Within r²SCAN+rVV10, Ge(100)-(2×1), with one Cl on each dimer atom, after adsorbing 12.5 O per nm² (1.28 nm² cell) (remark: a rebuilt layer, which a real surface needn't reach) is found to have an initial mean Bader charge of surface Ge later bonded to 2 added O of 0.17 e, a q_Ge from Bader analysis, averaged over surface Ge with 2 bonded added O, after modification of 1.44 e, a pre-modification average Ge–Ge back-bond distance (bonds that remain unbroken) at surface Ge sites that bind 2 added O of 2.459 Å and an avg. Ge-Ge back bond length, modified surface, intact bonds, surface Ge with 2 added O of 2.438 Å.
The etch step (*Si)GeF3 + *Ge-F → *Si + *Ge + GeF4(g) (GeF4 leaving, with a neighbour's F; once the site has reacted with 2 F2) on dimerized Si$_{0.5}$Ge$_{0.5}$(100)-(2×1) with all dimer atoms singly capped by fluorine (at the Ge that starts bonded to F at 1.70, F at 1.76, F at 1.76, F at 2.27 and Si at 2.37 Å, whose 2.37 Å bond breaks, 1.22 nm² cell) was studied in r²SCAN+rVV10 (remark: its k-points omit Γ, so the gap may be too wide; may include the relief of strain in an etched pit; one random arrangement of the alloy), where its highest occupied eigenvalue of the reacted slab, referenced to the vacuum level, with no gas-phase products present equals -6.91 eV and its E$_{LUMO}$ − E$_{vac}$ of the slab (after the step, any gaseous product desorbed) equals -6.23 eV.
Within r²SCAN-D4//ωB97X-D3(BJ), the bimolecular gas-phase abstraction step SiCl$_3$ + MoBr$_4$ → SiBrCl$_3$ + MoBr$_3$ (remark: the same calculation in ωB97M-V missed its lab check on activation energies) is found to have a Δ‡H at 298 K (quartet path, vs. separated reactants) of -1.7 kJ/mol.
Pt(s) formation from Pt(PF$_3$)$_4$(g) and 4 O$_3$(g) with 4 POF$_3$(g) and 4 O$_2$(g) as by-products was studied in RPBE//rev-vdW-DF2 (remark: this method missed its lab check, putting depositions too far uphill), where its ΔE$_{el}$ for the reaction equals -14.71 eV, its ΔG$_{rxn}$ (200 °C, each gas at 1 bar) equals -16.60 eV, its ΔG$_{rxn}$ (300 °C, each gas at 1 bar) equals -16.99 eV and its ΔG$_{rxn}$ (400 °C, each gas at 1 bar) equals -17.37 eV.
the reaction AlCpI2* → AlI2* + (Cp)* on Al/Cu-terminated θ-CuAl2(101) was studied in harmonic transition-state theory on r²SCAN+rVV10//rev-vdW-DF2 (remark: the same calculation in rev-vdW-DF2 missed its lab check on barriers), where its log10 of the forward rate constant in s⁻¹ at 200 °C equals 6.1, its log10 of the forward rate constant in s⁻¹ at 300 °C equals 7.2, its log10 of the forward rate constant in s⁻¹ at 400 °C equals 7.9, its base-10 logarithm of the per-site reverse rate constant in s⁻¹ at 300 °C and unit coverages equals 9.0 and its log10 of the fraction of gas-phase collisions with the surface that lead to reaction at 300 °C equals 0.0.
Within r²SCAN ΔSCF on r²SCAN+rVV10 geometries, a C atom (in C3H9Si; bonded to 3 H and Si; C-Si 1.87 Å) of the adsorbed product of the step SiMe3(NMe2) → SiMe3* + NMe2* on pristine (110) facet of rutile-type TiO$_2$ (adsorbed at a surface density of 0.87 × 10¹⁴ per cm²) (remark: not checked against measurements; the product may have lower forms) is found to have a C 1s CLS (reference: C bonded to 3 H and 1 Si in gaseous TMSDMA) of 0.11 eV.
Within HSE06 ΔSCF on r²SCAN+rVV10 geometries, an F atom (bonded to Mo; F-Mo 1.81 Å; one of 2 alike) of intact adsorbed MoF6 on bare monoclinic-phase HfO$_2$ (001) substrate (adsorbed at a surface density of 0.95 × 10¹⁴ per cm²) (remark: not checked against measurements; the surface is metastable, as it has a lower form; partly dissociated, with a bond stretched by over 18%; at best metastable, as a reacted form is lower; a bond of the surface opens; less sure, as electrons probably drifted into a level that the hole pulls down) is found to have a F 1s BE shift (reference: F attached to Mo in MoF$_6$ vapor) of -1.81 eV.
Within DD-PBE0 on HSE06 geometries, the complex formed by Zr at the Al position and C at the N position in AlN (aluminium nitride) (charge -1, spin 1/2, about Cs symmetry, nucleus: Al with 4 N at 1.87 to 1.93 Å, 2.91 Å from the atom with the most spin, mean of 2 alike) is found to have an e²qQ/h of ²⁷Al of -2.71 MHz and a N↑ − N↓ in the atom's Voronoi cell of 0.051 electrons.
Within RPBE//rev-vdW-DF2, TaH3Cp2 adsorbed on N-terminated ε-TaN(10-11) (remark: the same calculation in rev-vdW-DF2 missed its lab check on binding energies; an adsorbate's ring lies on the surface, and has nearly left its metal) is found to have an adsorption free energy in the harmonic approximation at 200 °C and 10 Pa of -0.03 eV, an adsorption free energy in the harmonic approximation at 300 °C and 10 Pa of 0.27 eV and an adsorption free energy in the harmonic approximation at 400 °C and 10 Pa of 0.56 eV.
oxygen vacancy with incorporated sulfur near the interface between amorphous Al$_2$O$_3$ and the amorphous In$_3$GaZn$_2$O$_8$ beneath it (0.4 Å from interface 1 on the amorphous In$_3$GaZn$_2$O$_8$ side) was studied in r²SCAN (remark: one site in one model; one charge is only metastable; the glass itself may hold the carrier; the passivant doesn't stay bonded at the defect; includes a wider rearrangement of the stack; an unsure charge correction; its depth differs with its charge; the same calculation in HSE06 missed its lab check), where its (+6/+4) charge transition level above the VBM of amorphous In$_3$GaZn$_2$O$_8$ equals 1.28 eV and its (+5/+4) charge transition level above the VBM of amorphous In$_3$GaZn$_2$O$_8$ equals 1.39 eV.
Within RPBE, an individual Pd adatom at the Hf(0001) B-step with triangular microfacets (remark: the same calculation in r2SCAN+rVV10 missed its lab check on barriers) is found to have an E$_a$ for hopping on the upper terrace of 0.235 eV, a descent saddle-point energy for the exchange mechanism, relative to the upper-edge adsorption site of 0.826 eV and a saddle-point energy for step descent by exchange relative to the terrace-diffusion saddle point of 0.576 eV.
a free-standing (101) film of 8 cation layers cut from monoclinic (P21/c) ZrO2 (with 2 H2O taken up on each face per 42 Å² cell) was studied in r²SCAN+rVV10 (remark: not checked against measurements), where its mean cation–anion bond length in cation layer 1 (numbered from the surface, average of the two faces) equals 2.089 Å, its mean cation–anion bond length in cation layer 2 (numbered from the surface, average of the two faces) equals 2.146 Å, its mean cation–anion bond length in cation layer 3 (numbered from the surface, average of the two faces) equals 2.139 Å and its mean cation–anion bond length in cation layer 4 (numbered from the surface, average of the two faces) equals 2.142 Å.